Calculated properties

When Ag on La's site in cubic La2O3 (space group Ia-3) (on the 24d site with 6 O neighbours at a mean 2.45 Å) is calculated with r2SCAN with HSE06 band edges (remark: less sure for a partly filled d or f shell; r2SCAN misplaces the host's 4f levels; a charge may not be stable; an unsure finite-size correction; the host's gap may be too narrow), the transition level (−4/−2) above E_v is 4.63 eV and the transition level (−4/−2) below E_c is 0.29 eV.
When Sb at the N position (Sb_{N}) in wurtzite AlN (net magnetization 1 μB (q = +5), 0 μB (q = +4), metastable geometry for q = +4) is calculated with DD-r2SCAN (remark: one charge is never the lowest (negative U); the spin is unsure; an unsure charge correction), the transition level (+4/+5) above E_v is 1.27 eV and the transition level (+4/+5) below E_c is 5.37 eV.
When an O-site vacancy (V_{O}) in cubic Sc2O3 (space group Ia-3) (spin state with total moment 0 μB for defect charge 0 and 1 μB for defect charge -1) is calculated with HISS (remark: this method missed its lab check), the acceptor level (−1/0) above E_v is 6.21 eV and the acceptor level (−1/0) below E_c is 0.44 eV.
When the complex formed by Ga at the Si position and Ga at the Si position (Ga_{Si}–Ga_{Si}) in 4H-SiC (space group P6_3mc) (ground-state configuration in each charge state) is calculated with DFT-HSE06 (remark: the spin is unsure; not checked against measurements), the acceptor level (−1/0) above E_v is 0.35 eV, the pressure dependence of the (0/-1) level above E_V, d(E_T − E_V)/dP is 2 meV/GPa and the pressure coefficient of E_C − ε(0/-1) is 0 meV/GPa.
We ran DFT-HSE06 on Ba on Ta's site in Aurivillius-phase SrBi2Ta2O9 (space group Cmc21) (remark: the host's gap is unsure) and found that its transition level (−1/+1) above E_v is 1.20 eV, its transition level (−1/+1) below E_c is 2.56 eV, its transition level (−3/−1) above E_v is 1.87 eV and its transition level (−3/−1) below E_c is 1.89 eV.
When Re at the Ga position (Re_{Ga}) in β-Ga2O3 (space group C2/m) (Ga site surrounded by 6 O atoms averaging 2.00 Å away, m_tot(q = +4) = 0 μB, m_tot(q = +3) = 1 μB, q = +4 not in its ground-state configuration) is calculated with DD-r2SCAN, the transition level (+3/+4) above E_v is 0.87 eV and the transition level (+3/+4) below E_c is 4.67 eV.
We ran r2SCAN+rVV10 with HSE06 band edges + a hydrogenic model with r2SCAN's band mass on Na at an interstitial site (Na_{i}) in galena (PbS) (remark: a lower state may be missing; spin-orbit coupling matters here, and is left out; this method missed its lab check) and found that its donor level (0/+1) above E_v is 0.80 eV and its donor level (0/+1) below E_c is 0.00 eV.
When H at an interstitial site (H_{i}) in zinc-blende GaP (space group F-43m) (net magnetization 1 μB (q = 0), 0 μB (q = -1), metastable geometry for q = 0) is calculated with DFT-HSE06 (remark: one charge is never the lowest (negative U)), the acceptor level (−1/0) above E_v is 0.73 eV and the acceptor level (−1/0) below E_c is 1.53 eV.
When a single interstitial Mo atom in a-GeS2 (average of the lowest-energy sites of the cells) is calculated with HSE06 on r2SCAN geometries (remark: not checked against measurements; a learned potential made the glass; the guest binds to a flaw of the glass in some cells; this method may prefer other sites), the transition level (+1/+3) above E_v is 0.02 eV.
When Ag at the Hf position (Ag_{Hf}) in HfSiO4 (space group I4_1/amd) is calculated with DFT-HSE06 (remark: less sure for a partly filled d or f shell; the host's gap may be too narrow), the triple acceptor level (−3/−2) above E_v is 3.91 eV and the triple acceptor level (−3/−2) below E_c is 3.33 eV.
In experiments on CdTe (F-43m), the defect level above the valence band is 1.3 eV (for Cr, single acceptor (0/-)). When Cr on Cd's site in zinc-blende CdTe (space group F-43m) is calculated with DFT-HSE06 (remark: spin-orbit coupling matters here, and is left out; less sure for a partly filled d or f shell; this method missed its lab check), the acceptor level (−1/0) above E_v is 1.29 eV and the acceptor level (−1/0) below E_c is 0.29 eV.
We ran DD-RSH-CAM on Bi at the Ga position (Bi_{Ga}) in ordered Ga0.25Al0.75P (space group P-43m) (ordered alloy) (remark: spin-orbit coupling matters here, and is left out) and found that its double donor level (+1/+2) above E_v is 0.81 eV, its double donor level (+1/+2) below E_c is 1.65 eV, its donor level (0/+1) above E_v is 1.34 eV and its donor level (0/+1) below E_c is 1.12 eV.
We ran DD-RSH-CAM on Cl at an interstitial site (Cl_{i}) in ordered Mg0.125Zn0.875Se (space group F-43m) (ordered alloy) (remark: a lower state may be missing; this method missed its lab check) and found that its transition level (−1/+1) above E_v is 1.67 eV and its transition level (−1/+1) below E_c is 1.53 eV.
When the complex formed by a S substitutional and a Pt substitutional (S_{Si}–Pt_{Si}) in Si-I (ground-state configuration in each charge state) is calculated with DD-r2SCAN, the double donor level (+1/+2) above E_v is 0.26 eV, the pressure dependence of the (+2/+1) level above E_V, d(E_T − E_V)/dP is -3 meV/GPa and the pressure coefficient of E_C − ε(+2/+1) is -14 meV/GPa.
We ran DFT-r2SCAN on a vacancy of O next to interstitial H in monoclinic HfO2 (space group P21/c) (on the O site with 4 Hf neighbours at a mean 2.20 Å, net spin 0 μB at charge -1 and 1 μB at charge -2) (remark: this method missed its lab check) and found that its double acceptor level (−2/−1) above E_v is 4.58 eV and its double acceptor level (−2/−1) below E_c is 0.01 eV.
When Ga at the Mg position (Ga_{Mg}) in ordered Mg0.75Cd0.25Te (space group P-43m) (ordered alloy) is calculated with DD-RSH-CAM (remark: spin-orbit coupling matters here, and is left out; a charge may not be stable; this method missed its lab check), the donor level (0/+1) above E_v is 2.53 eV, the donor level (0/+1) below E_c is 0.82 eV, the acceptor level (−1/0) above E_v is 2.55 eV and the acceptor level (−1/0) below E_c is 0.81 eV.
We ran DFT-r2SCAN on the complex formed by a N-site vacancy and Ge at the Ga position (V_{N}–Ge_{Ga}) in α-GaN (net magnetization 0 μB (q = +2), 1 μB (q = +1), metastable geometry for q = +1) (remark: the pair isn't bound at some charges; this method missed its lab check) and found that its double donor level (+1/+2) above E_v is 1.59 eV and its double donor level (+1/+2) below E_c is 0.77 eV.
We ran DD-PBE0 on r2SCAN geometries on a single interstitial W atom in a-Zr2Al2O7 (average of the lowest-energy sites of the cells) (remark: not checked against measurements; a learned potential made the glass; an electronic state is unsure) and found that its donor level (0/+1) above E_v is 4.58 eV.
When Au at the Al position (Au_{Al}) in zinc-blende AlP (space group F-43m) is calculated with DFT-HSE06 (remark: spin-orbit coupling matters here, and is left out; less sure for a partly filled d or f shell), the donor level (0/+1) above E_v is 0.19 eV, the donor level (0/+1) below E_c is 2.09 eV, the acceptor level (−1/0) above E_v is 0.99 eV, the acceptor level (−1/0) below E_c is 1.29 eV, the double acceptor level (−2/−1) above E_v is 1.60 eV and the double acceptor level (−2/−1) below E_c is 0.69 eV.
When Si on Al's site next to interstitial H in alpha-Al2O3 (space group R-3c) (net spin 0 μB at charge +2 and 1 μB at charge +1) is calculated with DFT-HSE06 (remark: it has rearranged away from the named sites; one charge is never the lowest (negative U); the pair isn't bound at some charges), the double donor level (+1/+2) above E_v is 5.81 eV and the double donor level (+1/+2) below E_c is 2.30 eV.
We ran HSE06 + a hydrogenic model with r2SCAN's band mass on Mg at an interstitial site (Mg_{i}) in clausthalite (PbSe) (remark: a lower state may be missing; spin-orbit coupling matters here, and is left out; this method missed its lab check) and found that its double donor level (+1/+2) above E_v is 0.72 eV, its double donor level (+1/+2) below E_c is 0.00 eV, its donor level (0/+1) above E_v is 0.72 eV and its donor level (0/+1) below E_c is 0.00 eV.
We ran DD-RSH-CAM on Ir at the Ga position (Ir_{Ga}) in ordered Ga0.75Al0.25P (space group P-43m) (ordered alloy) (remark: spin-orbit coupling matters here, and is left out; less sure for a partly filled d or f shell; a charge may not be stable) and found that its double acceptor level (−2/−1) above E_v is 2.22 eV and its double acceptor level (−2/−1) below E_c is 0.16 eV.
When Mg on Si's site next to Ti on Si's site in beta-Si3N4 (space group P63/m) (net spin 0 μB at charge 0 and 1 μB at charge -1, in a metastable form at charge -1) is calculated with HISS (remark: this method missed its lab check), the acceptor level (−1/0) above E_v is 1.42 eV and the acceptor level (−1/0) below E_c is 5.20 eV.
When Li at the Al position (Li_{Al}) in YAl3N4 (space group Cm) (chemically ordered alloy, 2a site, 4 N neighbors, mean bond length 1.95 Å) is calculated with DFT-HSE06 (remark: the host's gap may be too narrow), the transition level (−2/0) above E_v is 1.66 eV and the transition level (−2/0) below E_c is 2.07 eV.
We ran DD-r2SCAN on Nb at the Ga position (Nb_{Ga}) in zinc-blende GaAs (space group F-43m) (spin state with total moment 1 μB for defect charge +1 and 2 μB for defect charge 0) and found that its donor level (0/+1) above E_v is 0.25 eV and its donor level (0/+1) below E_c is 1.10 eV.
We ran DFT-HSE06 on Be at the Zr position (Be_{Zr}) in baddeleyite (ZrO2) (remark: the host's gap may be too narrow) and found that its double donor level (+1/+2) above E_v is 1.24 eV.
We ran DFT-r2SCAN on a W-site vacancy (V_{W}) in 2H-WSe2 (net magnetization 2 μB (q = 0), 3 μB (q = -1), metastable geometry for q = 0) (remark: the spin is unsure; this method missed its lab check) and found that its acceptor level (−1/0) above E_v is 0.29 eV and its acceptor level (−1/0) below E_c is 0.78 eV.
We ran G0W0 from r2SCAN + r2SCAN relaxation energies on I at the As position (I_{As}) in CuAu-I Ga0.5Al0.5As (ordered alloy) (remark: not converged with the cell's size; not checked against measurements) and found that its transition level (0/+2) above E_v is 1.49 eV.
When Ag_Mo point defect in suspended monolayer 2H-MoSe2 is calculated with r2SCAN+rVV10+SOC (remark: such values missed their lab check), the donor level (0/+1) above E_v is 0.04 eV, the donor level (0/+1) below E_c is 1.43 eV, the charge-state transition energy E(+1/0) on the absolute vacuum scale is -5.44 eV, the acceptor level (−1/0) above E_v is 1.01 eV, the acceptor level (−1/0) below E_c is 0.45 eV and the charge-state transition energy E(0/-1) on the absolute vacuum scale is -4.47 eV.
When an adatom of vanadium on free-standing monolayer 2H-MoS2 is calculated with DFT-HSE06 (remark: such values missed their lab check), the donor level (0/+1) above E_v is 1.50 eV, the donor level (0/+1) below E_c is 0.73 eV and the charge-state transition energy E(+1/0) on the absolute vacuum scale is -4.88 eV.
When Mo at the Zn position (Mo_{Zn}) in sphalerite ZnTe is calculated with G0W0 from r2SCAN + r2SCAN+rVV10 relaxation energies (remark: spin-orbit coupling matters here, and is left out; less sure for a partly filled d or f shell; a charge may not be stable; not converged with the cell's size; not checked against measurements), the double acceptor level (−2/−1) above E_v is 2.48 eV.
We ran DFT-HSE06 on Er at the Sc position (Er_{Sc}) in ordered Sc0.125Al0.875N (space group Cm) (ordered alloy) (remark: the host's gap may be too narrow; 4f levels left out) and found that its donor level (0/+1) above E_v is 0.45 eV and its donor level (0/+1) below E_c is 4.90 eV.